{"compound": "TaCd3", "space_group": "Pm-3m", "system": "+1% (001) biaxial strain, out-of-plane dimension fixed", "method": "SCAN", "density of electronic states g(E) within roughly 0.2 eV on either side of the Fermi level [states/eV per atom]": 0.352, "mean carrier speed at the Fermi energy [10⁵ m/s]": 5.579}
{"compound": "ZrSi4CGe4", "space_group": "Imm2", "method": "r²SCAN+rVV10", "density of electronic states g(E) within roughly 0.2 eV on either side of the Fermi level [states/eV per atom]": 0.201}
{"compound": "WTiO4", "space_group": "Cmmm", "system": "+2% axial strain in the [010] direction", "method": "DFT (PBE)", "density of electronic states g(E) within roughly 0.2 eV on either side of the Fermi level [states/eV per atom]": 0.623, "total energy per atom referenced to zero strain [meV atom⁻¹]": 4.902, "σ (uniaxial, tension positive) [GPa]": 7.255}
{"compound": "Hf2Zr2CN3", "space_group": "Imm2", "system": "+2% (010) biaxial strain", "method": "WC", "density of electronic states g(E) within roughly 0.2 eV on either side of the Fermi level [states/eV per atom]": 0.271}
{"compound": "Hf3MoN4", "space_group": "Imm2", "method": "r2SCAN meta-GGA", "density of electronic states g(E) within roughly 0.2 eV on either side of the Fermi level [states/eV per atom]": 0.344}
{"compound": "InAlAsSb", "space_group": "Pmm2", "system": "under an applied pressure of 2 GPa", "method": "DFT (PBEsol)", "density of electronic states g(E) within roughly 0.2 eV on either side of the Fermi level [states/eV per atom]": 0.386}
{"compound": "TiSi2", "space_group": "Fm-3m", "method": "DFT (PBE)", "density of electronic states g(E) within roughly 0.2 eV on either side of the Fermi level [states/eV per atom]": 1.058, "mean carrier speed at the Fermi energy [10⁵ m/s]": 3.627, "spin polarization near the Fermi level [%]": 17.46, "largest on-site spin moment [Bohr magnetons]": 0.271}
{"compound": "Cr6Cu2CN", "space_group": "Fm-3m", "system": "+1.2% (111) biaxial strain", "method": "r2SCAN meta-GGA", "density of electronic states g(E) within roughly 0.2 eV on either side of the Fermi level [states/eV per atom]": 1.264, "total energy per atom referenced to zero strain [meV atom⁻¹]": 2.620, "average of the two in-plane principal stresses (tension taken as positive) [GPa]": 3.413}
{"compound": "Hf3Zr2N5", "space_group": "R-3m", "method": "DFT (PBE)", "density of electronic states g(E) within roughly 0.2 eV on either side of the Fermi level [states/eV per atom]": 0.319}
{"compound": "FeNi", "space_group": "P4/mmm", "system": "constrained to the FePd lattice", "method": "r2SCAN meta-GGA", "density of electronic states g(E) within roughly 0.2 eV on either side of the Fermi level [states/eV per atom]": 0.872, "spin polarization near the Fermi level [%]": -69.25, "largest on-site spin moment [Bohr magnetons]": 3.187, "lab value": "unstrained Fe0.5Ni0.5 (alloy, Fm-3m): ordered moment 2.54 μB (single crystal, for Fe, 300 K, disordered, neutron scattering)"}
{"compound": "AlCoNi", "space_group": "P3m1", "method": "DFT (PBE)", "density of electronic states g(E) within roughly 0.2 eV on either side of the Fermi level [states/eV per atom]": 1.331, "mean carrier speed at the Fermi energy [10⁵ m/s]": 2.035, "spin polarization near the Fermi level [%]": -67.95, "largest on-site spin moment [Bohr magnetons]": 1.185}
{"compound": "Cu2TlSe2", "space_group": "I4/mmm", "system": "+2.4% (100) biaxial strain, out-of-plane dimension fixed", "method": "DFT (PBEsol)", "density of electronic states g(E) within roughly 0.2 eV on either side of the Fermi level [states/eV per atom]": 0.449, "total energy per atom referenced to zero strain [meV atom⁻¹]": 6.425, "average of the two in-plane principal stresses (tension taken as positive) [GPa]": 2.197}
{"compound": "Mn3Fe3Ga2", "space_group": "C2/m", "system": "+2.4% (010) biaxial strain", "method": "optB86b-vdW", "density of electronic states g(E) within roughly 0.2 eV on either side of the Fermi level [states/eV per atom]": 0.950, "spin polarization near the Fermi level [%]": 1.06, "largest on-site spin moment [Bohr magnetons]": 1.957}
{"compound": "P4S3Se3", "space_group": "Cm", "system": "+2.4% (001) biaxial strain", "method": "PBE+D3(BJ)", "density of electronic states g(E) within roughly 0.2 eV on either side of the Fermi level [states/eV per atom]": 0.137, "total energy per atom referenced to zero strain [meV atom⁻¹]": 5.505, "average of the two in-plane principal stresses (tension taken as positive) [GPa]": 1.950}
{"compound": "Na2TaBiO6", "space_group": "P4/mmm", "system": "+1% axial strain in the [100] direction", "method": "DFT (PBE)", "remark": "doubtful", "density of electronic states g(E) within roughly 0.2 eV on either side of the Fermi level [states/eV per atom]": 0.155}
{"compound": "TiMoRu2", "space_group": "P4/mmm", "method": "DFT (PBE)", "density of electronic states g(E) within roughly 0.2 eV on either side of the Fermi level [states/eV per atom]": 0.745, "mean carrier speed at the Fermi energy [10⁵ m/s]": 4.406}
{"compound": "Mn3PtNi2Sb3", "space_group": "P3m1", "system": "-2% biaxial strain in the (0001) plane", "method": "DFT (PBEsol)", "density of electronic states g(E) within roughly 0.2 eV on either side of the Fermi level [states/eV per atom]": 0.234, "spin polarization near the Fermi level [%]": 89.62, "largest on-site spin moment [Bohr magnetons]": 3.605, "total energy per atom referenced to zero strain [meV atom⁻¹]": 8.084, "average of the two in-plane principal stresses (tension taken as positive) [GPa]": -3.841}
{"compound": "SnS", "space_group": "P-6m2", "method": "r2SCAN meta-GGA", "density of electronic states g(E) within roughly 0.2 eV on either side of the Fermi level [states/eV per atom]": 0.200, "mean carrier speed at the Fermi energy [10⁵ m/s]": 7.399}
{"compound": "Ag2HgSn", "space_group": "F-43m", "method": "DFT (PBEsol)", "density of electronic states g(E) within roughly 0.2 eV on either side of the Fermi level [states/eV per atom]": 0.405, "mean carrier speed at the Fermi energy [10⁵ m/s]": 9.997}
{"compound": "PdTaNbS6", "system": "two-dimensional (2D) nanosheet", "method": "r2SCAN meta-GGA", "density of electronic states g(E) within roughly 0.2 eV on either side of the Fermi level [states/eV per atom]": 0.157}
{"compound": "InBP2", "space_group": "P-3m1", "method": "rVV10", "density of electronic states g(E) within roughly 0.2 eV on either side of the Fermi level [states/eV per atom]": 0.414}
{"compound": "HfZrC2", "space_group": "R-3m", "system": "-1% (0001) biaxial strain", "method": "DFT-LDA", "density of electronic states g(E) within roughly 0.2 eV on either side of the Fermi level [states/eV per atom]": 0.151, "mean carrier speed at the Fermi energy [10⁵ m/s]": 5.711, "total energy per atom referenced to zero strain [meV atom⁻¹]": 4.459, "average of the two in-plane principal stresses (tension taken as positive) [GPa]": -5.577}
{"compound": "MoRu2Al", "space_group": "Fm-3m", "system": "constrained to the NbRu2Al lattice", "method": "DFT (PBE)", "density of electronic states g(E) within roughly 0.2 eV on either side of the Fermi level [states/eV per atom]": 1.036, "mean carrier speed at the Fermi energy [10⁵ m/s]": 2.252, "Voigt–Reuss–Hill shear modulus [GPa]": 71.50, "aggregate Young's modulus Y (VRH) [GPa]": 192.5, "elastic stiffness constant C11 [GPa]": 271.1, "elastic stiffness constant C12 [GPa]": 176.9}
{"compound": "SnTe", "space_group": "P63/mmc", "system": "started as NiAs type", "method": "DFT (PBEsol)", "density of electronic states g(E) within roughly 0.2 eV on either side of the Fermi level [states/eV per atom]": 0.199, "mean carrier speed at the Fermi energy [10⁵ m/s]": 6.666, "energy difference ΔE vs. the rock salt (B1) structure [meV atom⁻¹]": 57.43}
{"compound": "NdRuO3", "space_group": "Pm-3m", "method": "LAK", "density of electronic states g(E) within roughly 0.2 eV on either side of the Fermi level [states/eV per atom]": 1.475, "spin polarization near the Fermi level [%]": 47.32, "largest on-site spin moment [Bohr magnetons]": 3.180}
{"compound": "ZrN", "space_group": "Fm-3m", "system": "constrained to the InN lattice", "method": "DFT (PBE)", "density of electronic states g(E) within roughly 0.2 eV on either side of the Fermi level [states/eV per atom]": 0.352, "mean carrier speed at the Fermi energy [10⁵ m/s]": 9.782}
{"compound": "Pb2SbVO6", "space_group": "Amm2", "system": "+2% uniaxial strain along [010], other dimensions held", "method": "LAK", "remark": "doubtful: the cells may be in different spin or electronic states, so their differences needn't come from the stated change", "density of electronic states g(E) within roughly 0.2 eV on either side of the Fermi level [states/eV per atom]": 0.192, "spin polarization near the Fermi level [%]": 78.15, "largest on-site spin moment [Bohr magnetons]": 1.493}
{"compound": "BaCaCd2O4", "space_group": "P4/mmm", "system": "on the lattice of SrCaCd2O4", "method": "DFT (PBE)", "density of electronic states g(E) within roughly 0.2 eV on either side of the Fermi level [states/eV per atom]": 0.093}
{"compound": "TaWS2Se2", "space_group": "P-6m2", "system": "+1.6% strain along [11-20], no Poisson relaxation", "method": "DFT (PBE)", "density of electronic states g(E) within roughly 0.2 eV on either side of the Fermi level [states/eV per atom]": 0.429}
{"compound": "W3Mo3B2P2", "space_group": "Amm2", "system": "+2% (001) biaxial strain", "method": "DFT-LDA", "density of electronic states g(E) within roughly 0.2 eV on either side of the Fermi level [states/eV per atom]": 0.537, "total energy per atom referenced to zero strain [meV atom⁻¹]": 13.39, "average of the two in-plane principal stresses (tension taken as positive) [GPa]": 8.652}
{"compound": "La3Si7", "space_group": "Cmmm", "method": "DFT (PBE)", "density of electronic states g(E) within roughly 0.2 eV on either side of the Fermi level [states/eV per atom]": 0.507}
{"compound": "CuGaSe2", "space_group": "P4/mmm", "method": "r2SCAN meta-GGA", "density of electronic states g(E) within roughly 0.2 eV on either side of the Fermi level [states/eV per atom]": 0.384, "mean carrier speed at the Fermi energy [10⁵ m/s]": 7.556}